Nb1 O6 Pb1 Sr2 in #123
functional: SevenNet-0 (machine-learned potential)
formation enthalpy: -2.26 eV atom⁻¹

Ge1 Mo1 Si1 in #65
functional: DFT-PBE
density of states N(E) averaged over approximately EF ± 0.2 eV: 0.146 states/eV per atom

Fe3 Li2 O8 Te1 in #186, ε_biax = +3% in the (0001) plane
functional: DFT-PBEsol
density of states N(E) averaged over approximately EF ± 0.4 eV: 0.504 states/eV per atom
spin polarization ratio near the Fermi energy: -41.76 %
max. atomic spin moment ms: 3.769 μ_B

S3 Sn1 Te1 W1 in #156
functional: r2SCAN+D3(BJ)
density of states N(E) averaged over approximately EF ± 0.2 eV: 0.535 states/eV per atom